Simulation summary

La3AlSe6 in Cmc2_1; r²SCAN+rVV10 and r²SCAN; vibrational frequency with the highest IR intensity: 362 cm-1; band strength A of the most intense IR absorption: 429 km/mol; summed IR intensity ΣI_IR: 3065 km/mol; wavenumber of the highest-lying longitudinal polar phonon: 381 cm-1
Cu2Al2TeS3 in C2; r²SCAN; F_vib including zero-point energy at 50 K: 41 meV per atom; F_vib including zero-point energy at 100 K: 38 meV per atom; F_vib including zero-point energy at 200 K: 21 meV per atom; F_vib including zero-point energy at 298 K: -5 meV per atom; F_vib including zero-point energy at 600 K: -125 meV per atom; F_vib including zero-point energy at 1000 K: -343 meV per atom